Computed values

Task: estimate the DFT-r2SCAN result for Al-terminated θ-CuAl$_2$(001)/O-terminated α-quartz SiO$_2$(0001) coincidence interface with W on the Al site (most stable site, one solute atom per 1.08 nm², matched at 3:5 surface cells, rotated by 15°, SiO2 strained by 3.5% and -0.4%) (remark: an idealized interface, with no sites tried inside the SiO2; the partner has distorted).
Answer: nearest Cu neighbor distance of the W solute 2.59 angstrom, nearest Al neighbor distance of the W solute 2.66 angstrom and Voronoi cell volume of the W solute 15.2 Å³